compound & system & theory & remark & result \\
\hline
Rh at the Σ11 symmetric tilt grain boundary of bcc Mo with boundary plane (332) and tilt axis [1-10] & solute at the most compressed Mo site of the GB, 1 atom per 0.93 nm² & r2SCAN & this method missed its lab check & solute segregation energy, referenced to a substitutional site in bulk Mo (negative values favour segregation) 0.09 eV \\
beryllium at the coincidence-lattice interface between the (001) faces of Mo and TiN & 0.79 nm² of interface per solute atom, surface cell ratio 8:9, relative rotation 45°, residual TiN strain -0.7% / -0.7% & r2SCAN & not checked against measurements; an idealized interface, with no sites tried inside the TiN & solute binding energy at the most stable site relative to a substitutional site in bulk Mo, negative if bound -2.11 eV \\